TiO2(001) (anatase, initially bare) after HF adsorption to a surface coverage of 0.8 per square nanometer, 1.28 nm² slab cell / r²SCAN+rVV10 (remark: a rebuilt layer, which a real surface needn't reach; the starting surface has a lower form) / change in vacuum level on surface modification, aligned to the potential in the slab interior 0.49 eV
single iridium atom on the (100) face of gold / transition-state theory on RPBE with r²SCAN+rVV10's prefactor (remark: the same calculation in r2SCAN+rVV10 missed its lab check on barriers; the adatom is metastable, as it's lower once it enters or rearranges the surface; functionals disagree on its spin; the prefactor is assumed, and may be tenfold off; only a scale, as the barrier is under 3 kT) / site-exchange rate per path with a top-layer atom, 25 °C 2.9e+11 s⁻¹ / site-exchange rate per path with a top-layer atom, 100 °C 4.8e+11 s⁻¹ / site-exchange rate per path with a top-layer atom, 250 °C 8.5e+11 s⁻¹ / site-exchange rate per path with a top-layer atom, 400 °C 1.2e+12 s⁻¹
rhombohedral LaAlO3, Zn_i, chemical potentials referenced to the elemental phases / rev-vdW-DF2 with HSE06 band edges (remark: a lower state may be missing; not checked against measurements) / formation energy ΔE_f with the Fermi level at the center of the bandgap 5.88 eV / most stable charge state with the Fermi level at midgap 2 e
W(NH2)2Br3 + NH3 → W(NH2)3Br2 + HBr (gas-phase protonolysis) / PBE0-D3(BJ)//ωB97X-D3(BJ) (remark: the same calculation in ωB97M-V missed its lab check on activation energies; the saddle lies below the separated products; strong spin-orbit coupling is left out) / enthalpy of activation at 298 K (doublet pathway, from separated reactants) -4.0 kJ mol⁻¹
In2O3 with an amorphous structure, O atom (of a hydroxyl; neighbours In at 2.22 Å (which has 6 O), In at 2.24 Å (4 O), In at 2.46 Å (6 O); H at 1.004 Å; 1.0 Å from the defect) at interstitial H (charge -1; as a hydroxyl; nearest metals In at 2.5 Å, In at 2.6 Å, In at 2.7 Å, In at 2.8 Å and In at 2.9 Å) / r²SCAN ΔSCF (remark: a learned potential made the glass; it may ionize in a larger cell; metals trap two of the electrons, and in HSE06 such forms are almost never as stable as charge +1; includes a lasting rearrangement of the glass; without the cell's charged background, about 0.2 eV higher per unit of positive charge) / ΔBE(O 1s) relative to the O mean in the defect-free film 1.44 eV
zinc-blende GaP (F-43m), Si on Ga's site next to a vacancy of Ga, charge 0, spin 1, about Cs symmetry, nucleus: P with 1 Si at 2.23 Å and 2 Ga at 2.38 Å, 3.69 Å from the atom with the most spin / hybrid DFT (HSE06) (remark: rough, as it's sensitive to the k-mesh; the isotropic part lacks core polarization) / ³¹P principal hyperfine coupling constant (smallest in magnitude) 38.6 MHz / intermediate-magnitude principal value of the ³¹P hyperfine tensor 40.9 MHz / ³¹P principal hyperfine coupling constant (largest in magnitude) 67.1 MHz
amorphous indium gallium zinc oxide with an atomic ratio of In:Ga:Zn = 3:2:1, O atom (of a hydroxyl; neighbours Ga at 2.04 Å (which has 5 O), In at 2.22 Å (6 O), In at 2.41 Å (6 O); H at 0.972 Å; 0.97 Å from the defect) at interstitial H (charge +1; as a hydroxyl; nearest metals Ga at 2.5 Å, In at 2.6 Å, In at 2.8 Å, In at 3.1 Å and In at 3.3 Å) / DFT (r2SCAN) (remark: not checked against measurements; a learned potential made the glass; without the cell's charged background, about 0.2 eV higher per unit of positive charge; with the core hole its sign may differ) / initial-state contribution to the O 1s binding energy shift from the average over O atoms in the defect-free film 1.14 eV / O 1s binding energy shift without final-state effects, relative to the same atom in the absence of the defect 1.62 eV
In-Zn-O in the amorphous phase (In:Zn at. ratio 2:1), O atom (bonded to 2 In and 2 Zn; 3.49 Å from the defect) at an O vacancy (charge 0; the missing O was bonded to 1 In and 2 Zn; nearest metals Zn at 1.7 Å, In at 1.8 Å, Zn at 2.4 Å, In at 3.5 Å and In at 3.5 Å) / HSE06 on r²SCAN geometries (remark: such values missed their lab check; a learned potential made the glass; includes a lasting rearrangement of the glass) / NQCC C_Q for ¹⁷O -1.85 MHz
intact Ga-O bond near the interface of amorphous SiO2 on (-201) β-Ga2O3, 0.0 Å into the β-Ga2O3 from interface 1, total charge 0, reaction: Ga-O + HF → Ga-F + H-O / DFT (r2SCAN) (remark: one path at one site in one model; a route with other bond changes is lower; may include a change elsewhere in the stack; only H's modes are counted, with one too many at the saddle; not checked against measurements) / zero-point energy of the transition state minus that of the reactant state, with hydrogen -0.068 eV / zero-point energy of the transition state minus that of the reactant state, with deuterium -0.048 eV / zero-point shift of the backward barrier, protium -0.083 eV / zero-point vibrational energy correction to the reverse activation barrier, deuterium isotope -0.059 eV / ΔE_ZPE (reaction, H) 0.014 eV / change in reaction energy due to zero-point energy, deuterated 0.010 eV
4H-SiC (P63mc), Cl on C's site next to Ti on Si's site, 4H polytype, charge +1, spin 1, on the quasi-cubic site of C and the quasi-cubic site of Si, about Cs symmetry / PBEsol on HSE06 geometries (remark: the ground state is unsure) / net unpaired spin on all carbon atoms combined 0.44 electrons / net unpaired spin on all chlorine atoms combined 0.06 electrons / net unpaired spin on all silicon atoms combined 0.90 electrons / net unpaired spin on all titanium atoms combined 0.59 electrons
CuAu-I ordered InGaAs2 (P-4m2), In on As's site, an ordered alloy, in its lowest form at each charge / DD-r²SCAN (remark: the spin is unsure; not checked against measurements) / lowest principal value of the defect elastic dipole, q = +2, Fermi energy at the valence-band maximum (expansion positive) 3.1 eV / intermediate principal value of the elastic dipole tensor (positive = expansive) for charge state +2, Fermi level at the VBM 3.6 eV / elastic dipole tensor, max. principal value (q = +2, E_F at VBM, > 0 for expansion) 17.5 eV
polar orthorhombic (Pca21) Hf0.5Zr0.5O2 with La on 12.5% of the cation sites and Mo on 6.25% of the cation sites, stress-free, one quasi-random Hf13Zr13La4Mo2O64 cell / DFT (r2SCAN) (remark: not checked against measurements) / mean electronic dielectric constant 4.96
H-decorated O vacancy near the Al2O3 interface on the As-terminated In0.5Ga0.5As(001) surface, interface 1 (upper In0.5Ga0.5As(001), As-terminated, against Al2O3) + 2.8 Å into a-Al2O3 / TASK (remark: one site in one model; a metastable level in HSE06; includes a wider rearrangement of the stack; the same calculation in HSE06 missed its lab check) / (0/-1) charge transition level above the VBM of In0.5Ga0.5As 0.04 eV
isolated W atom adsorbed on Ru(0001) covered by two pseudomorphic Pt overlayers / transition-state theory on RPBE (remark: not checked against measurements; the adatom is metastable, as it's lower once it enters or rearranges the surface; the added element's arrangement is assumed; the prefactor is assumed, and may be tenfold off; only a scale, as the barrier is under 3 kT) / hop frequency per pathway in the easiest direction at 400 °C 1.3e+12 s⁻¹
zinc-blende Si0.5Ge0.5 (#216), Pt_Si, an ordered alloy, charge +1, spin 1/2, about C3v symmetry, nucleus: Pt with 4 Ge at 2.42 to 2.43 Å, part of the defect and with the most spin / DD-PBE0 on HSE06 geometries (remark: transition-metal guests' couplings missed their lab check; sensitive to the k-mesh; much of the isotropic part may be the PAW potential's error; the orbital term is left out, and may be large) / ¹⁹⁵Pt isotropic hyperfine constant -141 MHz
Si-H bond cleavage in Si(GeH3)3-H, a SiGe cluster model, by aqueous HF with H3O⁺, 1 M pre-complexed etchant, +3 explicit H2O, direct reaction, no adduct formed / ωB97M-V/SMD//B3LYP-D4 (remark: this method missed its lab check; the change with temperature is unreliable) / Gibbs energy of activation at 80 °C taken as the largest increase from the reactants or any preceding minimum 119.1 kJ mol⁻¹ / log10 of the Eyring rate constant per bond (s⁻¹) at 80 °C and 1 M preassociated etchant -4.8
wurtzite AlN (#186), Ge_Al–Mg_Al, ground-state configuration in each charge state / hybrid DFT (HSE06) (remark: the pair may not be bound; not checked against measurements) / lowest principal value of the defect elastic dipole, q = -2, Fermi energy at the valence-band maximum (expansion positive) 13.2 eV / intermediate principal value of the elastic dipole tensor (positive = expansive) for charge state -2, Fermi level at the VBM 22.5 eV / elastic dipole tensor, max. principal value (q = -2, E_F at VBM, > 0 for expansion) 23.1 eV
amorphous-phase HfAl2O5, reaction Hf-O + H2 → Hf-H + H-O of one molecule with one Hf-O bond, averaged over 3 representative bonds / r²SCAN on r²SCAN+rVV10 geometries (remark: the same calculation in r2SCAN+rVV10 missed its lab check on reaction energies; a learned potential made the glass; the search is unsure in glasses with a metal; at some sites the attacked bond doesn't fully break) / ΔE_r with respect to the isolated gas molecule and the empty glass host (exothermic if < 0) 2.05 eV
amorphous indium gallium zinc oxide with an atomic ratio of In:Ga:Zn = 2:1:3, interstitial H (charge -1) / DFT (r2SCAN) (remark: not checked against measurements; a learned potential made the glass; without the cell's charged background, about 0.2 eV higher per unit of positive charge; with the core hole its sign may differ; some sites aren't minima in HSE06; some sites include a lasting rearrangement of the glass; most sites probably have a lower form) / initial-state O 1s BE shift (avg. over O within 4 Å of the defect vs. same atoms without it, avg. of 28 sites) -0.09 eV / initial-state O 1s binding energy shift (averaged over O atoms within 4 Å of the defect, relative to the same atoms in the defect-free structure, minimum of 28 sites) -0.21 eV / ΔBE(O 1s) (initial state, with defect minus without for the same atoms, mean over O at r ≤ 4 Å from the defect, max over 28 sites) 0.16 eV
clean (0001) surface of cobalt, Hf atom (bonded to 4 Br, and to 3 Co of the surface) of intact adsorbed HfBr4, adsorbed at a surface density of 1.19 × 10¹⁴ per cm² / r²SCAN+rVV10 / shortest Hf–Br bond length 2.62 Å / d_max(Hf–Br) 2.74 Å / distance from Hf to the nearest surface Co atom 2.29 Å / length of the longest bond from hafnium to surface cobalt 3.15 Å / vertical position with respect to the top non-H surface atom prior to adsorption 2.1 Å
Ga-Zn-O in the amorphous phase (Ga:Zn at. ratio 5:1), O atom (bonded to 3 Ga; to 2 Ga and 1 Zn without the defect; 3.23 Å from the defect) at interstitial H (charge -1; as a hydroxyl; nearest metals Ga at 2.4 Å, Ga at 2.5 Å, Ga at 2.5 Å, Ga at 2.6 Å and Zn at 2.6 Å) / LAK on r²SCAN geometries (remark: such values missed their lab check; a learned potential made the glass; metals trap two of the electrons; includes a lasting rearrangement of the glass) / NQCC C_Q for ¹⁷O 5.43 MHz
α-cristobalite SiO2(101) with 4.9 single silanols per nm², band of the rock of CH3 bonded to C (mixed with the skeletal bend at O bonded to two Al and C; skeletal bend at Al bonded to C and three O; the 5th highest in wavenumber of 5 such; 3 modes per cell) at the reacting site after the step O-SiMe3* + [AlMe2(OiPr)]2 → O-Al2Me3(OiPr)2* + SiMe4 (earlier: SiMe3(NMe2) binds at O-H and loses NMe2 as HNMe2), 1.6 nm² cell / DFT (PBEsol) (remark: not checked against measurements; the product may have lower forms; less sure, as it couples to atoms that were held) / infrared intensity I_⊥ (per cell, field perpendicular to the surface plane) 29 km/mol
a shorted capacitor of wurtzite Al0.67Sc0.33N (0001) between Au(001) electrodes, 8 cation planes thick, ordered alloy with zigzag chains of the rarer cation, fcc Au strained to fit the film, abrupt single-domain model / PBEsol on r²SCAN+rVV10 geometries (remark: not checked against measurements) / internal electric field along the film normal (positive along the polarization) -3.2 MV/cm
In-Ga-O in the amorphous phase (In:Ga at. ratio 1:2), In atom (bonded to 6 O; 3.36 Å from the defect) at interstitial H (charge -1; as H on metal; nearest metals In at 1.8 Å, Ga at 1.9 Å, Ga at 2.6 Å, In at 2.7 Å and Ga at 3.2 Å) / DFT (r2SCAN) (remark: such values missed their lab check, which had only other elements; a learned potential made the glass; usually not the lowest form at this charge) / ¹¹⁵In C_Q -236 MHz / quadrupolar asymmetry parameter η_Q 0.83